Simulation summary

ωB97X-V run on gaseous Ru(Si(OH)3)(C2H5)(CO)2 finished: dipole moment = 2.75 D
DD-PBE0 on HSE06 geometries run on wurtzite ZnO (P63mc), Pt on Zn's site, charge -1, spin 1/2, about Cs symmetry, nucleus: Pt with 3 O at 2.04 to 2.29 Å and 2 Zn at 2.67 to 2.68 Å, part of the defect and with the most spin (remark: transition-metal guests' couplings missed their lab check; much of the isotropic part may be the PAW potential's error; the orbital term is left out, and may be large) finished: isotropic ¹⁹⁵Pt hyperfine coupling a = 4034 MHz
rev-vdW-DF2//r2SCAN+rVV10 run on Cu2O(111) (initially clean) + 14.5 HCl(ads) per nm², removal of one surface atom as CuCl(g), surface unit cell of 1.24 nm² (remark: not checked against measurements; a rebuilt layer, which a real surface needn't reach; an upper bound) finished: removal energy (at the easiest site found, with any ligands taken from the surface) = 2.10 eV
r2SCAN run on a-InGaO (In:Ga = 3:1), O atom (bonded to 2 In and 1 Ga; 3.26 Å from the defect) (the higher in coupling of 2 such) at two interstitial H from a split H2 (charge 0; as one H on metal and a hydroxyl; the metals nearest to either H are In at 1.9 Å, In at 2.4 Å, Ga at 2.4 Å, In at 2.5 Å and In at 2.9 Å) (remark: such values missed their lab check; a learned potential made the glass) finished: quadrupole coupling C_Q of ¹⁷O = 5.48 MHz, field-gradient asymmetry η = 0.30
r2SCAN run on WSi2 (I4/mmm), point defect Pd_Si finished: Bader charge of Pd = -0.79 e, magnetic moment of Pd = 0 μB, relaxation volume = 5.4 Å³, shortest Pd-Si distance = 2.51 Å, shortest Pd-W distance = 2.70 Å
r2SCAN+rVV10 run on F-covered monoclinic ZrO2(-111), 18.0 F atoms/nm², reaction Zr* + 4 F* + 4 CH3SH(g) → Zr vacancy + Zr(SCH3)4(g) + 4 HF(g) at a top Zr atom (originally bonded to 6 F; already out on the surface, 6.4 Å from its lattice site), reconstructed surface, 1.33 nm² cell (remark: this method missed its lab check on which materials etch; the surface has many rebuilt forms, and lower ones may exist; the surface is metastable, as it has a lower form) finished: overall reaction energy per atom removed = 6.10 eV
r2SCAN-D4//ωB97X-D3(BJ) run on gas-phase dissociative ionization e⁻ + BMe2(NC4H8) → BMe2 + NC4H8⁺ (rearranged) + 2 e⁻, ligand: pyrrolidino (remark: not checked against measurements) finished: thermochemical threshold energy at 0 K = 10.31 eV
r2SCAN run on Pt (Fm-3m), point defect I_i, lowest-energy site, I coordinated by 9 Pt, host Pt pushed off lattice sites (remark: run without spin, though r2SCAN would give the crystal moments) finished: shortest I-Pt distance = 2.40 Å, distance of I from the nearest ideal Pt site (a vacated one) = 0.72 Å
r2SCAN with HSE06 band edges run on ferroelectric LiTaO3 (R3c), point defect As_i (remark: a lower state may be missing) finished: zero phonon line (hole capture at charge -1) = 3.83 eV, relaxation energy (hole capture at charge -1) = 1.34 eV, emission width at 300 K (hole capture at charge -1) = 0.70 eV
rev-vdW-DF2 run on adatom of Cl on free-standing monolayer ZrNCl (β) (remark: not checked against measurements) finished: formation energy when neutral (from Cl2 gas) = 1.05 eV
r2SCAN run on Ar at the Σ17 (530)[001] symmetric tilt grain boundary in bcc Mo, one solute atom per 0.87 nm² (remark: only its sign was checked against measurements) finished: Rice-Wang change in the work of separation per solute atom (negative if embrittling) (solute at its most stable site on either fracture surface) = -6.56 eV, change in the work of separation per area (solute at its most stable site on either fracture surface) = -1.21 J/m²
r2SCAN run on IrAl (Pm-3m), Ru on Ir's site (remark: not checked against measurements; the ideal crystal is unstable in this method) finished: solution energy (against bulk Ru and bulk Ir) = -0.31 eV
DD-r2SCAN run on m-HfO2, Lu_Hf-Lu_Hf complex, μ_tot(q = -1) = 1 μB, μ_tot(q = -2) = 0 μB, q = -1 in a metastable atomic configuration (remark: one charge is never the lowest (negative U); the pair isn't bound at some charges) finished: transition level above valence band (-1/-2) = 1.17 eV, transition level below conduction band (-1/-2) = 5.41 eV
optB88-vdW//rev-vdW-DF2 run on loss of one Cl atom from adsorbed Al(CH3)2Cl2 to the surface, forming Al(CH3)2Cl* and Cl*, on Al-terminated Ni2Al3(10-11) (remark: this method puts whole depositions too far uphill) finished: reaction energy (each species adsorbed separately) = -0.27 eV
rev-vdW-DF2 run on Ni(Me-amd)2 adsorbed on Al/Ni-terminated NiAl(110) precovered with 12.2 Al per nm², 1.64 nm² cell, Me-amd: N,N'-dimethylacetamidinate (remark: the surface itself rearranges; an adsorbed state may be short-lived) finished: net Bader charge on the adsorbate = -2.80 e, work function change on adsorption = -1.21 eV, highest harmonic wavenumber of the adsorbate = 3076 cm-1
r2SCAN run on Cu2Al3 (P-3m1), unsupported nanowire of diameter 0.74 nm with its axis along [2-1-10], made, 12 atoms/cell, cell formula Al7Cu5 (remark: partly reconstructed from the ideal cut) finished: density of states at the Fermi level = 0.320 states/(eV atom)